Calculated properties

Formula  System  Method  Remark  Result
bilayer of GaSe-type Ga2SSe (S-Ga-Ga-Se from the bottom) sliding from AbbA BccB to AbbA CaaC stacking  sites lettered from the bottom, anions in capitals  LDA  not checked against measurements  lattice constant (fixed at the monolayer value) 3.620 Å; change in the vacuum-to-vacuum electric potential difference, top minus bottom 48.9 mV; switchable 2D sheet polarization (half the size of the change in dipole per area normal to the plane) 0.217 pC/m; sliding barrier (out of AbbA BccB stacking) 15.65 meV per unit cell; sliding barrier per area (out of AbbA BccB stacking) 1.379 meV/Å²; sliding barrier (out of AbbA CaaC stacking) 11.93 meV per unit cell
one adsorbed Sb atom on an Ni(100) substrate  -  transition-state theory on RPBE  the same calculation in r2SCAN+rVV10 missed its lab check on barriers; the prefactor is assumed, and may be tenfold off  exchange rate per path with a surface atom at 25 °C 2.9e-08 s⁻¹; exchange rate per path with a surface atom at 100 °C 0.00029 s⁻¹; exchange rate per path with a surface atom at 250 °C 11 s⁻¹; exchange rate per path with a surface atom at 400 °C 3600 s⁻¹
Si–O bond cleavage in Si(OH)₃-OSi(OH)₃ (a cluster model of SiO₂) by HF in aqueous solution  1 further explicit water, etchant at 1 mol/L, associative path  ωB97M-V/SMD//B3LYP-D4  this method missed its lab check  G(reactant complex) − G(separated reactants) at 25 °C 19.4 kJ/mol; Gibbs free energy of the first transition state (Si-F bond formation and H transfer) relative to the separated reactants at 25 °C 65.9 kJ/mol; Gibbs free energy at 25 °C of adduct intermediate Int1 referenced to the infinitely separated reactants 37.2 kJ/mol; Gibbs energy ΔG of transition state 2 (transfer of hydrogen) relative to the infinitely separated reactants at 25 °C 37.8 kJ/mol; G_rel of intermediate 2 (adduct, 25 °C, reference: reactants at infinite separation) 21.4 kJ/mol; TS3 Gibbs energy vs. free reactants (2 H transfers, 25 °C) 58.8 kJ/mol
monoclinic Ga₂O₃  P_O, on the O site with 4 Ga neighbours at a mean 2.01 Å, net spin 1 μB at charge +4 and 0 μB at charge +3  HISS  it has rearranged away from the named sites; one charge is never the lowest (negative U); the same atoms are lower as another defect; an unsure charge correction; one vibration describes it poorly; the host also self-traps holes; such barriers missed their lab check, and real ones can be far lower  classical hole-capture energy barrier from the crossing of the configuration-coordinate curves, initial charge +3 0.19 eV; Marcus-theory energy barrier to hole capture, initial charge +3 0.02 eV
HfO2  recoiling O atom, monoclinic baddeleyite structure, axes a < b < c, β = 99°, bonded to 3 Hf, 192-atom cell at 0 K, kicked about 3° off [010], 40° from pointing at a bonded neighbour, on a line that passes 1.2 Å from the O atom 2.5 Å ahead, one trajectory after a recoil of 22.6 eV  r2SCAN molecular dynamics  -  E_kin of the PKA at 314.28 fs 0.13 eV; E_kin of the PKA at 468.03 fs 0.03 eV; E_kin of the PKA at 704.27 fs 0.02 eV
amorphous In-Ga-Zn oxide (In:Ga:Zn = 2:3:1)  O atom (bonded to 3 In and 1 Ga; 2.33 Å from the defect) at an O vacancy (charge +2; the missing O was bonded to 4 In; nearest metals In at 2.2 Å, In at 2.4 Å, In at 2.6 Å, Ga at 2.7 Å and In at 2.8 Å)  LAK on r2SCAN geometries  such values missed their lab check; a learned potential made the glass  NQCC C_Q for ¹⁷O 4.29 MHz
N₂H₄* → NH₂NH* + H* on Ru(0001) with 1.3 chd per nm²  1.59 nm² cell, chd: 1,3-cyclohexadiene  harmonic transition-state theory on optB88-vdW//rev-vdW-DF2  the same calculation in rev-vdW-DF2 missed its lab check on clean surfaces' barriers; the search may have missed a lower arrangement of the layer; any barrier to entering the layer is left out  log10 of the reactive sticking coefficient at 300 °C, neglecting site blocking by the layer 0.0
freestanding (-111)-oriented monoclinic Hf₀.₅Zr₀.₅O₂ (P21/c) thin film with a thickness of 6 cation layers  Hf and Zr in alternate planes, bare, doped with 2 Nd for Hf and 1 O vacancy per 44 Å² cell, dopants in the outermost cation layer  r2SCAN on r2SCAN+rVV10 geometries  the same calculation in r2SCAN+rVV10 missed its lab check  ΔE_seg from the slab center, negative if favorable -1.311 eV per Nd